{"compound": "Y3GaSi3", "space_group": "Imm2", "method": "r2SCAN", "G [GPa]": 69, "Young's modulus [GPa]": 165}
{"compound": "(112)-oriented Fe5Ni3 surface", "space_group": "P4/mmm", "method": "r2SCAN", "remark": "on (112), next to Fe and Ni", "r2SCAN energy of H2O fragments coadsorbed on neighboring sites [eV]": -1.50}
{"compound": "Hg3Cd8WTe12", "space_group": "P1", "method": "r2SCAN+rVV10", "crystallographic density Dx [g cm⁻³]": 6.49, "energy relative to the most stable decomposition products [meV per atom]": 158, "cohesive energy [eV/atom]": 2.37, "Fermi-level density of states [per eV per atom]": 0.02}
{"compound": "(011)-oriented Ni3Pt surface", "space_group": "Pmmm", "method": "r2SCAN", "specific surface energy [J/m^2]": 2.11}
{"compound": "VNiGa", "space_group": "P4mm", "method": "r2SCAN", "maximum local magnetic moment [μB]": 1.40, "net magnetization [T]": 0.00, "magnitude of the spin polarization at the Fermi level [%]": 0.00, "FM stabilisation energy against the most favourable competing order [meV per magnetic atom]": -4}
{"compound": "(112)-oriented BaPdSn3 surface", "space_group": "I4mm", "method": "RPBE", "remark": "on the Pd side of (112), C next to Pd, O to Ba and Sn", "dissociation barrier of adsorbed CO2 (RPBE) [eV]": 1.47, "Ea(CO2(g) dissociative adsorption, RPBE) [eV]": 1.341, "ETS for CO2 dissociation in RPBE [eV]": 1.34}
{"compound": "Ca3SbBO3", "space_group": "P63/mmc", "method": "HSE06", "V/N [Å^3/atom]": 18.3}
{"compound": "BiCu3S4", "space_group": "Pmn2_1", "method": "r2SCAN", "compression modulus [GPa]": 74}
{"compound": "Ba3Ir2O9", "space_group": "R-3c", "method": "r2SCAN", "calculated bandgap energy [eV]": 1.14}
{"compound": "Ag16BiAl7B8O32", "space_group": "I-4", "method": "HSE06", "net spin moment [μB/atom]": 0.00}
{"compound": "Sc12ZrAl3", "space_group": "P-6m2", "method": "r2SCAN", "G [GPa]": 38, "Young's modulus [GPa]": 95}
{"compound": "B2 AuZn", "space_group": "Pm-3m", "system": "(110) surface", "method": "r2SCAN", "specific surface energy [J/m^2]": 0.90}
{"compound": "ordered ZnSe0.25S0.75", "space_group": "I-42m", "method": "HSE06", "calculated lowest direct bandgap [eV]": 3.14, "calculated Eg (with SOC) [eV]": 3.08}
{"compound": "LaRhS3", "space_group": "Pnma", "method": "r2SCAN", "crystallographic density Dx [g cm⁻³]": 5.73, "energy relative to the most stable decomposition products [meV per atom]": 8, "cohesive energy [eV/atom]": 5.21}
{"compound": "Au3Zn", "space_group": "Cmce", "method": "r2SCAN", "ΔEf [eV/atom]": -0.15}
{"compound": "(130)-oriented Zr3SnC surface", "space_group": "Cmcm", "method": "RPBE", "DFT (RPBE) adsorption energy for O* [eV]": -2.98}